Simulation summary

vertically stacked bilayer of SnSSe over PtSe2 (SnSSe ordered S-Sn-Se from below) in AbC BcA stacking, sites lettered from the bottom, anions in capitals, strained to a common lattice
functional: r²SCAN+rVV10
remark: not checked against measurements
E_VBM − E_vac (top-side vacuum, k at 0.34 of Γ→K): -5.672 eV
VBM weight on layer 1 from the bottom: 89 %
VBM weight on layer 2 from the bottom: 11 %
conduction band edge at M with respect to the vacuum level above the slab: -5.049 eV
wavefunction weight on layer 1 from the bottom at the conduction band edge Ec: 2 %
wavefunction weight on layer 2 from the bottom at the conduction band edge Ec: 98 %

β-Si3N4(0001) surface terminated with 6.0 NH2 and 6.0 NH per nm², band of the symmetric N-H stretch of weakly hydrogen-bonded NH2 bonded to Si (2 modes per cell) at the reacting site after the step N-H* + Mo(NtBu)2(NMe2)2 → N-Mo(NtBu)2(NMe2)* + HNMe2, 1.5 nm² cell
functional: rev-vdW-DF2
remark: the product may have lower forms
mean internuclear distance r of the bonds taking part in the stretch: 1.023 angstrom

Cl-terminated Si(111) (one Cl per surface Si atom), etch step (*Si)3SiCl + H2O(g) → (*Si)3Si(OH) + HCl(g) (H2O replacing Cl), 1.15 nm² cell
functional: r²SCAN+rVV10
ΔZPE‡ (relative to the adsorbed state): 0.00 eV
zero-point energy correction to the TS energy with respect to the isolated reactants: 0.04 eV
ΔE_ZPE of adsorption into the pre-reaction state: 0.04 eV
zero-point vibrational energy (ZPVE) correction to the reaction energy, with reactants and products at infinite separation: -0.07 eV

α-quartz germania, Au-on-Ge substitution (Au_Ge)
functional: G0W0@r²SCAN + r²SCAN relaxation energies
remark: spin-orbit coupling matters here, and is left out; less sure for a partly filled d or f shell; the host's gap may be too narrow; not converged with the cell's size; not checked against measurements
E(-/0) - E_VBM: 3.02 eV

ruthenium aluminide (RuAl) in Pm-3m, vacancy-mediated migration of Os, on Ru's site, paired with a vacancy of Ru, rich limits set by the pure elements or spontaneous vacancies, ignoring other compounds
functional: r2SCAN
remark: this method missed its lab check; diffusion in real samples may be far faster
activation energy of diffusion with equilibrium vacancies, Ru-rich: 4.26 eV
activation energy of diffusion with equilibrium vacancies, Al-rich: 2.83 eV

pristine (-111) facet of monoclinic-phase HfO2, ordered monolayer of the phosphonic acid C6H2F5O3P (R-PO(OH)2 → RPO3H* + H*, R = pentafluorophenyl, H* on a surface anion)
functional: rev-vdW-DF2
remark: this kind of calculation missed its lab check; at one density or more, protons moved, so the layer isn't quite the equation's product
more stable of the coverages 2.29 and 3.44 by energy per molecule: 2.29 molecules/nm²

NH2/H-terminated GaN(10-10) (one NH2 on each surface Ga, one H on each surface N), band of the wag of NH2 bonded to Ga and Hf (one mode per cell) at the reacting site after the step N-H* + HfCl4 → N-HfCl3* + HCl, 1.0 nm² cell
functional: PBEsol
remark: not checked against measurements; the product may have lower forms
absolute IR intensity A per cell (E-field perpendicular to the surface): 26 km/mol

first intermediate in the aqueous oxidation of the Si-Si bond of Si(SiH3)(OH)2-SiH3 (a cluster model of silicon) by H2O2, 2 further explicit waters, etchant at 1 mol/L, multistep oxidation; at this point: adduct
functional: B3LYP-D4/C-PCM
d(Si–Si) for the bond to the leaving group: 2.363 angstrom